First-principles data

Formula; Case; Functional; Remark; Vacuum level shift relative to the unmodified surface, referenced to the electrostatic potential deep in the slab [eV]
initially bare rutile GeO2(110), after adsorbing 1.9 HBr per nm²; 1.07 nm² cell; HSE06//r2SCAN+rVV10; sensitive to the slab's thickness; -0.25